1. B2 nickel monoaluminide (Pm$\bar{3}$m): PBEsol+DMFT theoretical band gap 0.00 eV [measured: band gap 0 eV (CsCl structure, metallic, no gap)]
2. GaCrF$_6$ (R$\bar{3}$), keeping the CrAlF$_6$ lattice: QSGW theoretical band gap 9.95 eV
3. molybdenum digermanide (Pnma): DFT-r2SCAN theoretical band gap 0.00 eV [measured: MoGe2 (phase not stated): band gap 0 eV (metallic, no gap)]
4. trigonal barium disilicide (P$\bar{3}$m1), uniaxial strain ε = -2% along [1$\bar{1}$00]: DFT-PBEsol theoretical band gap 0.00 eV [measured: unstrained BaSi2 (phase not stated): band gap 1.3 eV (indirect, approximate)]
5. Cd$_3$BeS$_2$Te$_2$ (R3m): DFT-HSE06 theoretical band gap 1.00 eV
6. C$_5$H$_5$ClIN (P2$_1$/m): r2SCAN+D4 theoretical band gap 2.35 eV
7. InSiTe$_3$ (C2/m): HSE06+D3(BJ) theoretical band gap 1.10 eV
8. Ba$_2$SiSe$_2$S$_2$ (P2$_1$/m): evGW0@PBEsol theoretical band gap 3.87 eV
9. Sc$_2$Ca$_6$O (Fm$\bar{3}$m): HISS theoretical band gap 0.00 eV
10. InPbCsCl$_6$ (P312), under biaxial strain of -1.5% in the (0001) plane: mBJ theoretical band gap 4.83 eV
11. Sn$_6$Ag$_4$AuCo (P$\bar{3}$m1): DFT-HSE06 theoretical band gap 0.00 eV
12. CsCl-type cobalt monosilicide (Pm$\bar{3}$m), uniaxial strain ε = +0.5% along [111]: PBEsol+DMFT theoretical band gap 0.00 eV
13. SnSiP2 (I-42d): DFT-HSE06 theoretical band gap 0.00 eV
14. Sn5S2Se2Te (R3m), +1.6% biaxial strain in the (10-10) plane: DFT-HSE06 theoretical band gap 0.18 eV
15. PdRbCsSe$_2$ (C2/m), C2/m-ordered, unlike-pair fraction 71%: DFT (LDA) theoretical band gap 0.77 eV
16. Sn$_3$SeTe$_2$ (C2/c): DFT-PBEsol theoretical band gap 0.00 eV
17. URhGa5 (P4/mmm): DFT (LDA) theoretical band gap 0.00 eV
18. delafossite copper indium oxide (R$\bar{3}$m): DFT-HSE06 theoretical band gap 1.70 eV
19. TiSTe (P3m1), under biaxial strain of +3.6% in the (0001) plane: HSE06+D3(BJ) theoretical band gap 0.25 eV
20. wurtzite magnesium selenide, uniaxial strain ε = -1.5% along [11$\bar{2}$0]: TASK theoretical band gap 5.10 eV [measured: unstrained MgSe (zincblende, F-43m): band gap 4.0 eV]
21. CdGdCsSe$_3$ (Cmcm): DFT-HSE06 theoretical band gap 2.88 eV [measured: band gap 2.6 eV (single crystal, (010) face)]
22. AlGaInN$_3$ (P3m1): PBE0 theoretical band gap 2.63 eV
23. W$_4$Hf$_5$ (P$\bar{3}$m1): MS-PBEl theoretical band gap 0.00 eV
24. TaCr5 (Cmmm), on the lattice of VCr5: HISS theoretical band gap 0.00 eV